| Crystal | Symmetry | Case | Theory | Result |
|---|---|---|---|---|
| LuSi2TaO8 | I-4 | -1.2% biaxial strain in the (001) plane | GGA-PBE | V/N 9.8 Å³ per atom |
| CdZn2S2Se | P3m1 | -2.4% biaxial strain in the (0001) plane | GGA-PBEsol | ε_⊥ (normal to the (0001) plane) 1.660 % |